Simulation summary

AM05 predicts that the (10-10) face of trigonal TiMoN2 (P-3m1, trigonal) (film thickness 7.4 Å) has an electronic DOS in a window of about ±0.2 eV centered on the Fermi energy of 0.557 states/eV per atom. PBE predicts that a (11-20) film of TaN (tantalum mononitride) (around 7 angstroms thick, outermost tantalum swapped out for vanadium) has an electronic DOS in a window of about ±0.2 eV centered on the Fermi energy of 0.326 states/eV per atom, a spin polarization near EF of 19.43 % and a largest local spin magnetic moment μ_spin of 1.466 Bohr magnetons. PBEsol gives the (010) surface of Ca2SnGe (Amm2) (7.0 Å film) an electronic DOS in a window of about ±0.2 eV centered on the Fermi energy of 0.512 states/eV per atom. PBEsol gives the (11-20) face of rhombohedral TiHfCN (R-3m, rhombohedral) (film thickness 4.7 Å) an electronic DOS in a window of about ±0.2 eV centered on the Fermi energy of 0.487 states/eV per atom. PBE predicts that the (1 1 1) face of cubic NiTi2 (Fm-3m, cubic) (film thickness 10.1 Å) has an electronic DOS in a window of about ±0.2 eV centered on the Fermi energy of 1.793 states/eV per atom. PBEsol gives a (10-10) film of CrFe2 (slab thickness ca. 10 Å, Miller indices {211} in the underlying cubic lattice, Ru substitution at the outermost Fe positions) (remark: doubtful) an electronic DOS in a window of about ±0.2 eV centered on the Fermi energy of 1.087 states/eV per atom, a spin polarization near EF of -6.68 % and a largest local spin magnetic moment μ_spin of 1.921 Bohr magnetons. AM05 gives the (110) surface of Zr2CN (P4/mmm) (7.0 Å film) an electronic DOS in a window of about ±0.2 eV centered on the Fermi energy of 0.286 states/eV per atom. r²SCAN+rVV10 gives the (100) surface of ZrTi5N6 (C2/m) (12.8 Å film) an electronic DOS in a window of about ±0.2 eV centered on the Fermi energy of 0.429 states/eV per atom.